Computed values

trigonal TaSn₂S₄Se₂ (space group P3̄m1), neutral Snᵢ defect, 36-atom supercell / HSE12s / density of states within about 0.4 eV of the Fermi level 0.211 states/eV per atom
hexagonal HfMoSi (101̄0) surface (space group P6̄2m), 6.1 Å thin film / TASK / work function 3.64 eV
Mn2Ge (space group I4/mmm), (001) surface, 12.3 Å film / DFT (r2SCAN) (remark: doubtful: it includes the strain energy of another functional's geometry) / surface energy 1.26 J/m²
tetragonal Cs₂CuAuCl₆ (100) surface (space group I4/mmm), 14.2 Å thin film / hybrid DFT (HSE06) / calculated band gap 1.69 eV
MgZn2-type Na₂Ba, W_Na defect (site 1 of 2), 1 in every 24 substituted / r2SCAN+SOC / density of states within about 0.4 eV of the Fermi level 0.900 states/eV per atom
hexagonal Ti₂Mn₃Si (101̄0) surface (space group P6₃/mmc), 4.1 Å thin film / DFT (r2SCAN) (remark: doubtful) / work function 4.36 eV
Si (silicon), Fe_Si defect, 1 in every 32 substituted / EV93 / calculated widest gap near the Fermi level 0.661 eV / calculated gap between filled and empty levels 0.661 eV; vs observed: undoped Si (crystalline, Fd-3m): band gap 1.1 eV
tetragonal La₂Pt₃HfGe₄ (space group P4̄m2), Al_Pt defect (4-fold site), 8.33% Al doping / hybrid DFT (HSE06) / density of states within about 0.4 eV of the Fermi level 0.257 states/eV per atom
hexagonal Sc₂Fe₃Si (101̄0) surface (space group P6₃/mmc), 8.5 Å thin film / hybrid DFT (HSE06) (remark: doubtful) / work function 3.48 eV
monoclinic La₂Ir₂Pt₄Zn (space group C2/m) / vdW-DF-cx / density of states within about 0.4 eV of the Fermi level 0.792 states/eV per atom
Mg3HfNi4 (space group P4/mmm), (110) surface, 8.7 Å film / hybrid DFT (HSE06) / density of states within about 0.2 eV of the Fermi level 0.400 states/eV per atom
monoclinic K₂Na₂PdPtAs₄ (space group C2/m) / rev-vdW-DF2 (remark: doubtful: it includes the strain energy of another functional's geometry) / formation energy -0.47 eV per atom